[r2SCAN on r2SCAN+rVV10 geometries] bare (110)-oriented molybdenum surface, surface Mo atom (bonded to 10 Mo, and to 2 Cl of the adsorbate; 0.1 Å above the adsorbate-free surface's top heavy atom) beside the adsorbed product of the step MoCl3* → MoCl2* + Cl* (earlier: MoCl5 dissociates at its bond to Cl, then the fragment gives Cl to the face), coverage 0.89 × 10¹⁴ cm⁻² (remark: the product may have lower forms): Bader charge of Mo (ground state) = 0.24 e, Bader charge of Mo (with the core hole, counting its charge) = -0.17 e
[r2SCAN on r2SCAN+rVV10 geometries] bare W(110), Mo atom (in Cl2Mo; bonded to 2 Cl, and to 4 W of the surface) of reacted MoCl5 (split into Cl2Mo (on W) and 3 × Cl (on W)), coverage 0.88 per nm² (remark: other products may be lower): Bader charge of Mo (ground state) = 0.48 e, Bader charge of Mo (with the core hole, counting its charge) = 0.12 e, adsorbate's gain of Bader electrons with the core hole (which overstates the charge transfer) = 1.28
[r2SCAN on r2SCAN+rVV10 geometries] β-Si3N4(0001) with 6.0 NH2 and 6.0 NH per nm², Mo atom (in C5MoO5; bonded to 5 C, and to N of the surface) of the adsorbed product of the step Mo(CO)6 → Mo(CO)5* + CO, coverage 0.67 per nm² (remark: the product may have lower forms): Bader charge of Mo (ground state) = 1.42 e, Bader charge of Mo (with the core hole, counting its charge) = 1.15 e, adsorbate's gain of Bader electrons with the core hole (which overstates the charge transfer) = 0.16
[r2SCAN+rVV10] single Mo atom on freestanding monolayer 1H-MoTe2 with an O_Te substitutional defect in the upper face, deposited from above, final relaxed position: Bader charge of Mo = 0.75 e, Hirshfeld moment of Mo = 3.47 μB, net spin moment = 4 μB, shortest Mo-O distance = 2.02 Å, shortest Mo-Mo distance = 2.75 Å, shortest Mo-Te distance = 2.78 Å